Simulation summary

LAK run on Nb3VC2N2 (R3m) finished: electronic DOS in a window of about ±0.2 eV centered on the Fermi energy = 0.495 states/eV per atom
LDA run on ordered Ta0.5Nb0.5MoP2 (Amm2) finished: electronic DOS in a window of about ±0.2 eV centered on the Fermi energy = 0.469 states/eV per atom
PBE+U run on Ba2FeNbO6 (P4/mmm), -3% isotropic strain within the (110) plane (remark: not the ground state) finished: electronic DOS in a window of about ±0.2 eV centered on the Fermi energy = 0.045 states/eV per atom, near-EF spin polarization = 43.37 %, largest local magnetic moment (spin contribution) = 4.178 Bohr magnetons
PBE run on YHF (F-43m), at 8 GPa finished: electronic DOS in a window of about ±0.2 eV centered on the Fermi energy = 0.390 states/eV per atom, mean Fermi velocity ⟨vF⟩ = 4.565 10⁵ m/s